First-principles data

With r2SCAN meta-GGA, we obtain for the recoil ejection of H2O from the surface of (0001) surface of α-quartz SiO₂ bearing 9.7 geminal silanols per nm², with 1.4 HF per nm² added (kick along the outward normal to the group H2O as a whole, which has no covalent bonds to the surface and whose H is outermost, 1.44 nm² cell at 0 K) a mean H-O bond length within the group before the kick of 0.96 angstrom, a O-H distance at its nearest contact with the surface (before the kick) of 1.73 Å, a total Bader charge of the group before recoil of 0.03 e and a Bader partial charge on the recoil hydrogen atom before it is kicked of 0.63 e.